Computed values

According to RPBE, boundary diffusion of Co in hcp Ru along the (11-22)[1-100] symmetric tilt boundary (remark: the same calculation in r2SCAN missed its lab check) has a ΔE for moving the solute from its most stable bulk Ru site to the segregation site (negative = downhill) of -0.10 eV.